{"compound": "Ru", "space_group": "P63/mmc, #194", "system": "(0001) cleavage through a layer of substitutional V on Ru sites, V coverage 3.95 atoms nm⁻² or 1 per 4 primitive 1×1 cells, no net cell charge, cleavage through a 2.13 Å interlayer gap", "method": "RPBE on rescaled r2SCAN geometries", "remark": "not checked against measurements; may be of another magnetic state", "change in the work of rigid separation from the pure host value, per vanadium atom [eV]": 0.15, "ideal cleavage strength (rigid separation, estimated at the opening where the r2SCAN stress peaks) [GPa]": 34.8, "relative change in cohesive strength vs. the pure crystal (estimated at the r2SCAN peak-stress separation) [%]": -0.2}